Calculated properties

optB88-vdW//rev-vdW-DF2 gives AlCl adsorbed on θ-CuAl2(101) (Al/Cu-terminated) (remark: the same calculation in rev-vdW-DF2 missed its lab check on binding energies) a harmonic Gibbs free energy of adsorption at 10 Pa and 200 °C of -0.64 eV, a harmonic Gibbs free energy of adsorption at 10 Pa and 300 °C of -0.41 eV and a harmonic Gibbs free energy of adsorption at 10 Pa and 400 °C of -0.19 eV.
optB88-vdW//rev-vdW-DF2 gives Al(EtCp)Cl2 adsorbed on Al-terminated Ni2Al3(10-11) (remark: the same calculation in rev-vdW-DF2 missed its lab check on binding energies) a harmonic Gibbs free energy of adsorption at 10 Pa and 200 °C of -1.38 eV, a harmonic Gibbs free energy of adsorption at 10 Pa and 300 °C of -1.11 eV and a harmonic Gibbs free energy of adsorption at 10 Pa and 400 °C of -0.85 eV.
rev-vdW-DF2 gives CH3Cl(ads) on NiAl(100) with Al termination (remark: this method missed its lab check on binding energies) a harmonic Gibbs free energy of adsorption at 10 Pa and 200 °C of 0.59 eV, a harmonic Gibbs free energy of adsorption at 10 Pa and 300 °C of 0.80 eV and a harmonic Gibbs free energy of adsorption at 10 Pa and 400 °C of 1.01 eV.
optB88-vdW//rev-vdW-DF2 gives AlH(CH3)I adsorbate on Al/Cu-terminated η2-CuAl(001) slab (axes b < c < a) (remark: the same calculation in rev-vdW-DF2 missed its lab check on binding energies) a harmonic Gibbs free energy of adsorption at 10 Pa and 200 °C of -0.86 eV, a harmonic Gibbs free energy of adsorption at 10 Pa and 300 °C of -0.59 eV and a harmonic Gibbs free energy of adsorption at 10 Pa and 400 °C of -0.31 eV.
optB88-vdW//rev-vdW-DF2 predicts that AlBr2I on the Al-terminated (110) surface of D0₂₃ ZrAl3 (remark: the same calculation in rev-vdW-DF2 missed its lab check on binding energies) has a harmonic Gibbs free energy of adsorption at 10 Pa and 200 °C of -1.08 eV, a harmonic Gibbs free energy of adsorption at 10 Pa and 300 °C of -0.81 eV and a harmonic Gibbs free energy of adsorption at 10 Pa and 400 °C of -0.55 eV.
optB88-vdW//rev-vdW-DF2 predicts that 1,5-C8H12 on Ir(100) (cod: 1,5-cyclooctadiene) (remark: the same calculation in rev-vdW-DF2 missed its lab check on binding energies) has a harmonic Gibbs free energy of adsorption at 10 Pa and 200 °C of -1.31 eV, a harmonic Gibbs free energy of adsorption at 10 Pa and 300 °C of -1.01 eV and a harmonic Gibbs free energy of adsorption at 10 Pa and 400 °C of -0.71 eV.